Calculated properties

| Compound | Symmetry | Case | Functional | Remark | Result |
|---|---|---|---|---|---|
| rutile titanium(IV) oxide | P42/mnm, No. 136 | Os_Ti defect, net spin 1 μB at charge +3 and 2 μB at charge +2 | DFT (r2SCAN) | depends on the cell's size; such values missed their lab check | PL band width W(0 K) for electron capture by the +3 state 0.46 eV |
| non-crystalline In–Ga–Zn oxide with [In]:[Ga]:[Zn] = 1:4:1 | - | O atom (bonded to 2 Ga and 2 Zn; 3.41 Å from the defect) at interstitial H (charge +1; as a hydroxyl; nearest metals Ga at 2.4 Å, Ga at 2.4 Å, Zn at 2.4 Å, Ga at 2.8 Å and Zn at 3.1 Å) | DFT (r2SCAN) | not checked against measurements; a learned potential made the glass; without the cell's charged background, about 0.2 eV higher per unit of positive charge; with the core hole its sign may differ | initial-state O 1s core-level shift (CLS) from the mean O binding energy in the defect-free film 0.52 eV; defect-induced initial-state shift in the O 1s binding energy of the same atom 0.17 eV |
| cubic columbium carbide (NbC) | Fm-3m, No. 225 | in shear on (110) along [1-10], other stresses relaxed | DFT (r2SCAN) | past the first instability in r2SCAN | lowest phonon frequency at 10.5% shear strain (small-supercell wavevectors, translational modes excluded, negative if imaginary) -1.52 THz; lowest phonon frequency at 17.5% shear strain (small-supercell wavevectors, translational modes excluded, negative if imaginary) -5.56 THz |
| polar Pca2₁ Hf0.75Zr0.25O2 containing Gd on 6.25% of cation sites together with compensating O-site vacancies on 1.56% of O sites | - | stress-free, one quasi-random Hf23Zr7Gd2O63 cell, uniform polarization reversal through the tetragonal structure | DFT (LDA) | not checked against measurements; the tetragonal structure is distorted | polarisation switching barrier 50.2 meV per formula unit; ΔE(reversed − initial), same dopant site occupancy 20.4 meV per formula unit; Ps along c (ΔP/2) 51.4 μC/cm² |
| the aqueous cleavage of the Ge-H bond of Ge(GeH3)(SiH3)2-H (a cluster model of SiGe) by F⁻ | - | 3 further explicit waters, etchant at 1 mol/L, direct path with no adduct | PBE0-D3(BJ)/SMD//B3LYP-D4 | this method missed its lab check; the change with temperature is unreliable; ωB97M-V's barriers for Ge and SiGe are far above those from measured etch rates | log10 of the Eyring rate constant per bond (s⁻¹) at 80 °C and 1 M etchant -15.4 |
| gas-phase dissociative electron attachment e⁻ + AlCl3(NMe3) → AlCl2(NMe3)⁻ + Cl | - | - | CCSD(T)//ωB97X-D3(BJ) | not checked against measurements | 0 K thermochemical threshold energy 4.19 eV |
| the aqueous cleavage of the Si-Si bond of SiH(OH)2-SiH3 (a cluster model of silicon) by HF with H3O⁺ | - | 3 further explicit waters, etchant at 1 mol/L, its parts already together, an alternative to the lowest path found, associative path | DLPNO-CCSD(T)/CBS//B3LYP-D4 plus ωB97M-V/SMD solvation | this method missed its lab check | ΔG‡(25 °C, largest rise from reactants or any earlier minimum) 108.2 kJ/mol |
| perovskite SrTiO3 with 4 Ca for Sr and 4 Hf for Ti in 8 formula units | - | one quasi-random cell, stress-free, space group P1, pseudocubic axes a ≤ b ≤ c | DFT (LDA) | the same calculation in PBEsol on the r2SCAN+rVV10 structure missed its lab check | ε∞,aa 5.22; bb component of the electronic dielectric tensor 5.17; optical-frequency dielectric constant for E ∥ c 5.17 |